BaSb2O6 (P-31m), temperature: 300 / Boltzmann equation in r2SCAN / κl,avg at T = 300 K (r²SCAN): 8.38 W/m·K / worst-direction phonon thermal conductivity kph at 300 K (Boltzmann transport, r2SCAN): 3.94 W/m·K / lattice thermal conductivity anisotropy ratio κ_max/κ_min at 300 K (BTE, r2SCAN): 2.69 / mean phonon Γ/ω at 300 K (r2SCAN BTE): 0.90 % / coherence fraction κC/(κP + κC) at 300 K from r2SCAN BTE calculations: 2.00 %
Pb2TiO4 (#135) / r2SCAN with independent particles and HSE06's gap / Abbe value: 11.5 / spread in the absorption edge across light polarizations: 0.00 eV / high-frequency dielectric constant ε∞ in the independent-particle approximation: 5.65 / photovoltaic efficiency limit for an absorber thickness of 500 nm: 4.2 % / abs. coeff. (589 nm): 0.00 per μm